First-principles data

hydrogenated amorphous silicon carbonitride (SiCN:H) with 39% H (modelled as Si36N22C28H54), one Xe atom, at one cell's lowest site, centred 2.79 Å from the nearest atom of the undisturbed glass, closest contact Xe to H 2.84 Å; r2SCAN on r2SCAN+rVV10 geometries (remark: not checked against measurements; the glass is a bond-switching model); solution energy (from the free gas, negative if bound) -0.04 eV
titanium disilicide (space group Fddd), Ti-site Ni, Δμi ≤ 0 and vacancy E_f ≥ 0 as the only bounds on the rich limits, no limits from other compounds; RPBE on r2SCAN geometries (remark: not checked against measurements); solution energy (Ti-rich, Ni from bulk Ni) 1.97 eV; solution energy (Si-rich, Ni from bulk Ni) 0.42 eV
amorphous Si2N2O, one Kr atom, at one cell's lowest site, centred 2.52 Å from the nearest atom of the undisturbed glass, closest contact Kr to O 2.74 Å; r2SCAN+rVV10 (remark: not checked against measurements; a learned potential made the glass); solution energy (from the free gas, negative if bound) 0.96 eV; zero-point correction to the solution energy 0.02 eV
Ti atom dissolved interstitially in amorphous Ru₈₀P₂₀, initially placed in the largest voids and relaxed, averaged over sites; PBEsol on r2SCAN geometries (remark: not checked against measurements; a learned potential made the glass); solution energy (against bulk Ti) -1.09 eV